Simulation summary

At the r2SCAN level, Ag at the Σ5 (310)[001] symmetric tilt grain boundary in bcc Mo (segregant areal density 1.27 nm^-2) (remark: this method missed its lab check) shows a segregation energy at the most stable site, relative to the most stable site in bulk Mo (negative = bound) of -0.73 eV.